DFT results

*RuCl2(CO)3 + *B → *RuCl(CO)3 + *BCl on Ru(0001) / harmonic transition-state theory on rev-vdW-DF2 (remark: this method missed its lab check on barriers) / log10 of the forward reaction rate per site in s⁻¹ at unit coverages and 200 °C 4.7 / log10 of the forward reaction rate per site in s⁻¹ at unit coverages and 300 °C 6.0 / log10 of the forward reaction rate per site in s⁻¹ at unit coverages and 400 °C 6.8 / base-10 logarithm of the per-site reverse rate constant in s⁻¹ at 300 °C and unit coverages 1.9
MoO2Br2* + Zn* → MoO2Br* + ZnBr* on Mo(110) (14.3 Zn/nm² precoverage), lateral cell area: 1.12 nm² / harmonic transition-state theory on r2SCAN+rVV10//rev-vdW-DF2 (remark: the same calculation in rev-vdW-DF2 missed its lab check on clean surfaces' barriers; the barrier may be too low, as DFT didn't follow the whole path; DFT didn't follow the whole path; may be too fast, as any rise to the separated fragments isn't counted) / log10 of the forward reaction rate per site in s⁻¹ at unit coverages and 200 °C 8.1 / log10 of the forward reaction rate per site in s⁻¹ at unit coverages and 300 °C 9.0 / log10 of the forward reaction rate per site in s⁻¹ at unit coverages and 400 °C 9.6